Computed values

## monoclinic HfO2, silicon substituting for hafnium complexed with the oxygen vacancy (Si_Hf–V_O), 3-coordinate O site, mean O–Hf bond length 2.08 Å, spin-only moments 0 μB (charge -2) and 1 μB (charge -3), charge -2 in a higher-lying local minimum
DD-r2SCAN results
remark: it has rearranged away from the named sites; a lower electronic state was found; one charge is never the lowest (negative U); the host also self-traps holes; such values missed their lab check
emission width at 0 K (hole capture at charge -3): 0.42 eV

## alpha-Al2O3 in #167, interstitial tungsten atom (W_i), total magnetic moment 2 μB for q = +2 and 1 μB for q = +1
DFT-r2SCAN results
remark: such values missed their lab check
emission width at 0 K (electron capture at charge +2): 0.72 eV
emission width at 0 K (hole capture at charge +1): 0.73 eV

## Si, substitutional indium complexed with substitutional indium (In_Si–In_Si), total magnetic moment 0 μB for q = 0 and 1 μB for q = -1
DFT-HSE06 results
remark: such values missed their lab check
emission width at 0 K (hole capture at charge -1): 0.13 eV

## beta-Si3N4, germanium substituting for silicon complexed with an interstitial hydrogen atom (Ge_Si–H_i), total spin moment of 1 μB in the -2 charge state and 0 μB in the -3 charge state, with a metastable structure in the -3 charge state
DFT-r2SCAN results
remark: it has rearranged away from the named sites; one charge is never the lowest (negative U); the pair isn't bound at some charges; one charge would lose its carrier to a band; such values missed their lab check
emission width at 0 K (hole capture at charge -3): 0.59 eV

## rutile TiO2, mercury substituting for titanium (Hg_Ti), total spin moment of 0 μB in the 0 charge state and 1 μB in the -1 charge state, with a metastable structure in the -1 charge state
DFT-r2SCAN results
remark: one charge is never the lowest (negative U); one charge would lose its carrier to a band; depends on the cell's size; the host also self-traps holes; such values missed their lab check
emission width at 0 K (hole capture at charge -1): 0.37 eV

## quartz (SiO2) in #154, phosphorus substituting for silicon complexed with the silicon vacancy (P_Si–V_Si), total spin moment of 1 μB in the 0 charge state and 0 μB in the -1 charge state, with a metastable structure in the 0 charge state
DD-r2SCAN results
remark: such values missed their lab check
emission width at 0 K (electron capture at charge 0): 0.87 eV

## AlN, calcium substituting for aluminum complexed with the aluminum vacancy (Ca_Al–V_Al), total spin moment of 1 μB in the -1 charge state and 2 μB in the -2 charge state, with a metastable structure in the -2 charge state
DFT-HSE06 results
remark: a lower electronic state was found; the pair isn't bound at some charges; such values missed their lab check
emission width at 0 K (hole capture at charge -2): 0.60 eV

## C in #227, substitutional tin complexed with an interstitial hydrogen atom (Sn_C–H_i), total magnetic moment 1 μB for q = 0 and 0 μB for q = -1
DFT-HSE06 results
remark: the pair isn't bound at some charges; such values missed their lab check
emission width at 0 K (electron capture at charge 0): 0.33 eV
emission width at 0 K (hole capture at charge -1): 0.29 eV

## ZrHfO4 in #7, oxygen vacancy complexed with an interstitial hydrogen atom (V_O–H_i), on the O sublattice with 1 Hf and 2 Zr neighbours, average bond length 2.11 Å, total magnetization 0 μB for q = -1 and 1 μB for q = -2, in a metastable structure at q = -1
DD-r2SCAN results
remark: a lower electronic state was found; the host also self-traps holes; such values missed their lab check
emission width at 0 K (hole capture at charge -2): 0.49 eV

## CdTe, antimony substituting for cadmium (Sb_Cd), total magnetic moment 1 μB for q = +2 and 0 μB for q = +1
DFT-r2SCAN results
remark: one charge would lose its carrier to a band; such values missed their lab check
emission width at 0 K (electron capture at charge +2): 0.13 eV

## 4H-SiC in P63mc, Sc on Si's site next to a vacancy of C, on the hexagonal site of C and the quasi-cubic site of Si, net spin 0 μB at charge +1 and 1 μB at charge 0
DFT-r2SCAN results
remark: such values missed their lab check
emission width at 0 K (electron capture at charge +1): 0.36 eV
emission width at 0 K (hole capture at charge 0): 0.38 eV

## beta-Ga2O3 in C2/m, Pd on Ga's site, on the Ga site with 6 O neighbours at a mean 2.00 Å, net spin 0 μB at charge +1 and 1 μB at charge 0
HISS results
remark: the host also self-traps holes; such values missed their lab check
emission width at 0 K (hole capture at charge 0): 0.60 eV

## GaN, silicon substituting for gallium complexed with the gallium vacancy (Si_Ga–V_Ga), total magnetic moment 2 μB for q = 0 and 1 μB for q = -1
DFT-r2SCAN results
remark: the spin is unsure; such values missed their lab check
emission width at 0 K (electron capture at charge 0): 0.31 eV
emission width at 0 K (hole capture at charge -1): 0.33 eV

## bixbyite In2O3 in #206, tin substituting for indium complexed with the indium vacancy (Sn_In–V_In), 6-fold O-coordinated In site (mean distance 2.18 Å) and 6-fold O-coordinated In site (mean distance 2.19 Å), total magnetic moment 1 μB for q = -1 and 0 μB for q = -2, metastable configuration for q = -2
DFT-HSE06 results
remark: one charge is never the lowest (negative U); the host also self-traps holes; such values missed their lab check
emission width at 0 K (hole capture at charge -2): 0.37 eV

## tetragonal GeO2, germanium vacancy (V_Ge), total magnetic moment 2 μB for q = 0 and 1 μB for q = -1
DD-r2SCAN results
remark: the same atoms are lower as another defect; such values missed their lab check
emission width at 0 K (electron capture at charge 0): 0.67 eV
emission width at 0 K (hole capture at charge -1): 0.54 eV

## cassiterite (SnO2), molybdenum substituting for tin (Mo_Sn), total magnetic moment 1 μB for q = +1 and 2 μB for q = 0
DFT-HSE06 results
remark: such values missed their lab check
emission width at 0 K (hole capture at charge 0): 0.56 eV

## bixbyite Y2O3, antimony substituting for yttrium (Sb_Y), 6-fold O-coordinated Y site, mean distance 2.28 Å, total magnetic moment 1 μB for q = -3 and 0 μB for q = -4
DFT-r2SCAN results
remark: it has rearranged away from the named sites; one charge is never the lowest (negative U); the same atoms are lower as another defect; the host also self-traps holes; such values missed their lab check
emission width at 0 K (hole capture at charge -4): 0.45 eV

## zircon-type HfSiO4, vanadium substituting for hafnium, total magnetic moment 0 μB for q = +1 and 1 μB for q = 0
DFT-HSE06 results
remark: such values missed their lab check
emission width at 0 K (electron capture at charge +1): 0.54 eV

## baddeleyite (ZrO2), interstitial carbon atom (C_i), total spin moment of 1 μB in the -1 charge state and 0 μB in the -2 charge state, with a metastable structure in the -2 charge state
DD-r2SCAN results
remark: one charge is never the lowest (negative U); the host also self-traps holes; such values missed their lab check
emission width at 0 K (hole capture at charge -2): 0.57 eV

## GaP, hafnium substituting for gallium (Hf_Ga), total magnetic moment 1 μB for q = 0 and 2 μB for q = -1
DFT-r2SCAN results
remark: such values missed their lab check
emission width at 0 K (hole capture at charge -1): 0.10 eV

## hexagonal La2O3 in #164, carbon substituting for oxygen (C_O), total spin moment of 1 μB in the +1 charge state and 2 μB in the 0 charge state, with a metastable structure in the +1 charge state
DFT-HSE06 results
remark: one charge is never the lowest (negative U); a lower electronic state was found; the host also self-traps holes; such values missed their lab check
emission width at 0 K (hole capture at charge 0): 0.40 eV